## CsTaO$_3$ (cesium metatantalate) [Cmmm, no. 65]
SevenNet-0+D3(BJ) (machine-learned potential) results
isotropic shear modulus μ (Hill approximation): 70.23 GPa
polycrystalline Young's modulus (Hill): 180.2 GPa
VRH Poisson's ratio: 0.283
isotropic aggregate V$_P$: 5.377 km s⁻¹
isotropic aggregate V$_S$: 2.959 km s⁻¹
Θ$_D$ (elastic): 398.3 K

## Ti-Co-Pt compound TiCo$_4$Pt [F$\bar{4}$3m, no. 216]
EAM (force field) results
isotropic shear modulus μ (Hill approximation): 74.65 GPa
polycrystalline Young's modulus (Hill): 199.7 GPa
elastic stiffness c11: 282.5 GPa
elastic stiffness c12: 166.4 GPa
elastic stiffness c44: 88.35 GPa
VRH Poisson's ratio: 0.338

## Cd$_2$ZnO$_3$ (cadmium zinc oxide) [Cc, no. 9]
SevenNet-0 (machine-learned potential) results
isotropic shear modulus μ (Hill approximation): 24.59 GPa
polycrystalline Young's modulus (Hill): 68.41 GPa
VRH Poisson's ratio: 0.391
isotropic aggregate V$_P$: 4.745 km s⁻¹
isotropic aggregate V$_S$: 2.008 km s⁻¹
Θ$_D$ (elastic): 272.0 K

## YLuV$_2$O$_8$ (yttrium lutetium vanadium oxide) [I$\bar{4}$m2, no. 119]
CHGNet 0.3.0 (machine-learned potential) results
isotropic shear modulus μ (Hill approximation): 38.04 GPa
polycrystalline Young's modulus (Hill): 103.4 GPa
elastic stiffness c11: 200.9 GPa
elastic stiffness c12: 66.37 GPa
elastic stiffness c13: 83.70 GPa
elastic stiffness c33: 236.8 GPa

## Cd6SSeTe4 [No. 156]
Stillinger-Weber (force field) results
isotropic shear modulus μ (Hill approximation): 23.44 GPa
polycrystalline Young's modulus (Hill): 60.28 GPa
elastic stiffness c11: 79.34 GPa
elastic stiffness c12: 32.24 GPa
elastic stiffness c13: 28.63 GPa
elastic stiffness c33: 84.38 GPa

## YTa$_2$Ge$_2$ (yttrium tantalum germanide) [I4/mmm, no. 139]
MACE-MPA-0 (machine-learned potential) results
isotropic shear modulus μ (Hill approximation): 37.48 GPa
polycrystalline Young's modulus (Hill): 102.8 GPa
elastic stiffness c11: 156.6 GPa
elastic stiffness c12: 150.2 GPa
elastic stiffness c13: 90.59 GPa
elastic stiffness c33: 224.3 GPa

## Nb-Mo compound NbMo$_2$ [Fd$\bar{3}$m, no. 227]
SevenNet-l3i5 (machine-learned potential) results
isotropic shear modulus μ (Hill approximation): 48.70 GPa
polycrystalline Young's modulus (Hill): 137.1 GPa
elastic stiffness c11: 310.1 GPa
elastic stiffness c12: 214.7 GPa
elastic stiffness c44: 49.40 GPa
VRH Poisson's ratio: 0.407

## Ca2MgNBi [P4/mmm]
optPBE-vdW results
isotropic shear modulus μ (Hill approximation): 48.06 GPa
polycrystalline Young's modulus (Hill): 113.8 GPa
elastic stiffness c11: 118.4 GPa
elastic stiffness c12: 17.16 GPa
elastic stiffness c13: 38.96 GPa
elastic stiffness c33: 115.5 GPa

## BeScAlSe$_4$ (beryllium scandium aluminum selenide) [I$\bar{4}$, no. 82]
PBEsol results
isotropic shear modulus μ (Hill approximation): 13.80 GPa
polycrystalline Young's modulus (Hill): 37.15 GPa
elastic stiffness c11: 55.49 GPa
elastic stiffness c12: 30.00 GPa
elastic stiffness c13: 35.77 GPa

## Nb-V-Ni compound NbV$_3$Ni$_8$ [Immm, no. 71]
PET-OMat-S (machine-learned potential) results
isotropic shear modulus μ (Hill approximation): 40.85 GPa
polycrystalline Young's modulus (Hill): 114.6 GPa
maximum phonon frequency at Γ (simulation cell): 276.4 1/cm
VRH Poisson's ratio: 0.402
isotropic aggregate V$_P$: 5.513 km s⁻¹
isotropic aggregate V$_S$: 2.228 km s⁻¹

## Al-Pt-Cu compound AlPtCu$_4$ [F$\bar{4}$3m, no. 216]
PET-OMAD-S (machine-learned potential) results
isotropic shear modulus μ (Hill approximation): 41.95 GPa
polycrystalline Young's modulus (Hill): 116.2 GPa
elastic stiffness c11: 217.1 GPa
elastic stiffness c12: 145.6 GPa
elastic stiffness c44: 46.70 GPa
VRH Poisson's ratio: 0.386

## Mg7HgO8 [Pmmm]
PBEsol results
isotropic shear modulus μ (Hill approximation): 85.19 GPa
polycrystalline Young's modulus (Hill): 215.8 GPa
VRH Poisson's ratio: 0.267
isotropic aggregate V$_P$: 7.229 km s⁻¹
isotropic aggregate V$_S$: 4.076 km s⁻¹

## CaCu2Zn2B [P4/mmm]
PET-OMat-S (machine-learned potential) results
isotropic shear modulus μ (Hill approximation): 43.09 GPa
polycrystalline Young's modulus (Hill): 110.8 GPa
elastic stiffness c11: 191.5 GPa
elastic stiffness c12: 29.40 GPa
elastic stiffness c13: 48.02 GPa
elastic stiffness c33: 142.9 GPa

## CuHfN$_2$ (copper hafnium nitride) [I4$_1$/amd, no. 141]
PET-OMat-S (machine-learned potential) results
isotropic shear modulus μ (Hill approximation): 76.84 GPa
polycrystalline Young's modulus (Hill): 201.4 GPa
elastic stiffness c11: 401.6 GPa
elastic stiffness c12: 184.5 GPa
elastic stiffness c13: 125.6 GPa
elastic stiffness c33: 156.1 GPa

## RbKBi$_2$F$_8$ (rubidium potassium bismuth fluoride) [C2/m, no. 12]
PET-MAD-S 1.6 (machine-learned potential) results
isotropic shear modulus μ (Hill approximation): 23.18 GPa
polycrystalline Young's modulus (Hill): 60.14 GPa
VRH Poisson's ratio: 0.297
isotropic aggregate V$_P$: 3.849 km s⁻¹
isotropic aggregate V$_S$: 2.067 km s⁻¹
Θ$_D$ (elastic): 263.6 K

## Hf$_2$RuN$_3$ (hafnium ruthenium nitride) [Immm, no. 71]
PET-OMAD-S (machine-learned potential) results
isotropic shear modulus μ (Hill approximation): 88.97 GPa
polycrystalline Young's modulus (Hill): 238.9 GPa
VRH Poisson's ratio: 0.342
isotropic aggregate V$_P$: 5.389 km s⁻¹
isotropic aggregate V$_S$: 2.639 km s⁻¹
Θ$_D$ (elastic): 398.8 K

## Pd2AgS3 [P-3m1]
PBEsol results
isotropic shear modulus μ (Hill approximation): 21.58 GPa
polycrystalline Young's modulus (Hill): 58.84 GPa
elastic stiffness c11: 114.7 GPa
elastic stiffness c12: 54.27 GPa
elastic stiffness c13: 57.60 GPa
elastic stiffness c33: 84.61 GPa

## Hf$_3$SeS [Cmcm, no. 63]
PET-OMat-S (machine-learned potential) results
isotropic shear modulus μ (Hill approximation): 26.64 GPa
polycrystalline Young's modulus (Hill): 65.23 GPa
VRH Poisson's ratio: 0.224
isotropic aggregate V$_P$: 2.755 km s⁻¹
isotropic aggregate V$_S$: 1.642 km s⁻¹
Θ$_D$ (elastic): 193.9 K

## Mg-Sc-Pd-In compound MgScPdIn [F$\bar{4}$3m, no. 216]
PET-MAD-S 1.6 (machine-learned potential) results
isotropic shear modulus μ (Hill approximation): 32.12 GPa
polycrystalline Young's modulus (Hill): 84.84 GPa
elastic stiffness c11: 100.2 GPa
elastic stiffness c12: 68.13 GPa
elastic stiffness c44: 51.04 GPa
VRH Poisson's ratio: 0.321

## Zn$_6$S$_3$Se$_2$Te [R3m, no. 160]
PBEsol results
isotropic shear modulus μ (Hill approximation): 29.93 GPa
polycrystalline Young's modulus (Hill): 78.15 GPa
elastic stiffness c11: 110.1 GPa
elastic stiffness c12: 49.01 GPa
elastic stiffness c13: 39.55 GPa

## half-Heusler AlLiSi
PBEsol results
isotropic shear modulus μ (Hill approximation): 54.93 GPa
polycrystalline Young's modulus (Hill): 128.9 GPa
elastic stiffness c11: 129.8 GPa
elastic stiffness c12: 33.72 GPa
elastic stiffness c44: 60.06 GPa
VRH Poisson's ratio: 0.173

## Zr4Si4Se3S [I4mm]
LDA results
isotropic shear modulus μ (Hill approximation): 80.25 GPa
polycrystalline Young's modulus (Hill): 197.8 GPa
maximum phonon frequency at Γ (simulation cell): 393.1 1/cm
ΔE$_{mix}$ vs. P4/nmm ZrSiS and P4/nmm ZrSiSe: 8.417 meV atom⁻¹
VRH Poisson's ratio: 0.232
isotropic aggregate V$_P$: 6.214 km s⁻¹

## AlTi$_4$AsN$_2$ [P$\bar{6}$m2, no. 187]
PET-MAD-S 1.6 (machine-learned potential) results
isotropic shear modulus μ (Hill approximation): 105.9 GPa
polycrystalline Young's modulus (Hill): 260.3 GPa
elastic stiffness c11: 273.9 GPa
elastic stiffness c12: 78.27 GPa
elastic stiffness c13: 119.5 GPa
elastic stiffness c33: 261.9 GPa

## Er-Mn-Co compound ErMnCo$_4$ [F$\bar{4}$3m, no. 216]
SevenNet-0 (machine-learned potential) results
isotropic shear modulus μ (Hill approximation): 30.69 GPa
polycrystalline Young's modulus (Hill): 84.63 GPa
elastic stiffness c11: 142.3 GPa
elastic stiffness c12: 103.6 GPa
elastic stiffness c44: 41.76 GPa
VRH Poisson's ratio: 0.379